Computed values

crystal  symmetry  system  method  remark  result
ZrTeHI  R3m, rhombohedral  two-dimensional (2D) nanosheet, thickness 1 layer  HISS  -  theoretical minimum vertical band gap 2.652 eV; hole effective mass (harmonic mean over directions) 0.588 m_e
ZrTiMoCu  F-43m, cubic  neutral Ti<sub>Mo</sub> defect, 32-atom host supercell  r2SCAN+rVV10  -  DOS within ~0.4 eV of E<sub>F</sub> 0.779 states/eV per atom
Ba<sub>2</sub>MgRuO<sub>6</sub>  Fm-3m, cubic  Zn<sub>Mg</sub> defect, 1 out of 4  DFT (PBEsol)  not the ground state  energy of substitution 3.01 eV
InNiBi  F-43m, cubic  Al<sub>Ni</sub> defect, 1 out of 8  r2SCAN meta-GGA  -  unit-cell edge length a 6.454 Å; average distance from the dopant site to its 8 nearest neighbors 2.911 Å; relative change in volume per atom 3.231 %
Zn<sub>2</sub>Ga  I4/mmm, tetragonal  neutral N<sub>i</sub> defect, 27-atom cell, Ga-rich growth conditions  HSE06 hybrid DFT  doubtful: it includes the strain energy of another functional's geometry  E<sub>f</sub> 2.66 eV
ScTiSnN  P6<sub>3</sub>mc, hexagonal  neutral Ti<sub>Sn</sub> defect, 32-atom simulation cell, with respect to the elemental phases  HSE06 hybrid DFT  doubtful: it includes the strain energy of another functional's geometry  E<sub>f</sub> 1.03 eV
platinum(IV) selenide  R-3m, rhombohedral  W<sub>Pt</sub> defect, 1 out of 8  r2SCAN+rVV10  -  unit-cell edge length a 3.699 Å; unit cell dimension c 33.44 Å; average distance from the dopant site to its 6 nearest neighbors 2.536 Å; relative change in volume per atom 0.185 %
La<sub>4</sub>Co<sub>3</sub>PdGe<sub>4</sub>N<sub>4</sub>  I-42m, tetragonal  -  PET-OMat-S (machine-learned potential)  -  B<sub>0</sub> 124 GPa